Simulation summary

r2SCAN run on P63mc phase of ZnO incorporating 1.2×10²¹ Mo atoms per cm³ in place of 2.78% of its Zn atoms, periodic array of neutral dopants, at the undoped r2SCAN lattice, site symmetry 3m, no spin-orbit coupling (remark: not checked against measurements) finished: mean energy of the lowest majority-spin Mo d level in the conduction band (above the valence band edge) = 3.05 eV, bottom of the lowest majority-spin Mo d level in the conduction band (above the valence band edge) = 2.83 eV, top of the lowest majority-spin Mo d level in the conduction band (above the valence band edge) = 3.23 eV, occupation of the lowest majority-spin Mo d state in the CB = 1.0 %, share on Mo of the lowest majority-spin Mo d level in the conduction band = 50 %